Simulation summary

| compound | symmetry | functional | result |
|---|---|---|---|
| Ni5B3 | P-1 | r²SCAN | density 8.04 g/cm³; energy above competing phases 2 meV/atom; cohesive energy 5.51 eV/atom; states at Fermi level 0.45 per eV per atom |
| YC<sub>3</sub>N<sub>5</sub> | No. 61 | r²SCAN+rVV10 | computed least direct gap 2.48 eV |